InGaSSe (space group #12) by r2SCAN+rVV10 -> calculated VBM–CBM gap 1.4 eV
GaAl2BP4 (space group #160), under biaxial strain of -2.4% in the (0001) plane by r2SCAN -> calculated min. direct gap 1.412 eV